Calculated properties

* Hf8FeCoZn2 (I4/mmm): GAM (remark: doubtful: the cells may be in different spin or electronic states, so their differences needn't come from the stated change) alloy formation enthalpy from the P4/mmm parent compounds Hf4FeZn and Hf4CoZn -6.532 meV atom⁻¹